an extra Ir atom in amorphous La2Hf2O7, charge +2, mean over cells' lowest sites by r2SCAN meta-GGA (remark: this method missed its lab check; a learned potential made the glass) -> nearest-neighbor distance of Ir 1.98 Å
an extra Ir atom in amorphous Y2O3, charge -1, mean over cells' lowest sites by r2SCAN meta-GGA (remark: this method missed its lab check; a learned potential made the glass) -> nearest-neighbor distance of Ir 2.04 Å
interstitial Ir atom in organosilicate glass (SiCOH) with 25% CH$_2$ bridges, charge +1, mean over cells' lowest sites by r2SCAN meta-GGA (remark: this method missed its lab check; the glass is a bond-switching model) -> nearest-neighbor distance of Ir 1.73 Å